[DD-RSH-CAM] ScAl7N8 (Cm), Au on Al's site, an ordered alloy, on the 2a site with 4 N neighbours at a mean 1.91 Å: Au–N nearest-neighbour bond length for charge +4 = 2.01 angstrom, gold displacement from the lattice site in the +4 charge state = 0.72 angstrom, Au–N nearest-neighbour bond length for charge +1 = 2.12 angstrom, gold displacement from the lattice site in the +1 charge state = 0.31 angstrom, Au–N nearest-neighbour bond length for charge 0 = 2.13 angstrom, gold displacement from the lattice site in the 0 charge state = 0.19 angstrom